DFT results

Ni$_2$MnFe (P4/mmm), (110)-oriented surface, 7.4 Å slab by PBE (remark: doubtful) → near-Fermi-level density of states (DOS, window half-width ≈ 0.2 eV) 0.876 states/eV per atom, degree of spin polarisation around E$_F$ -48.44 %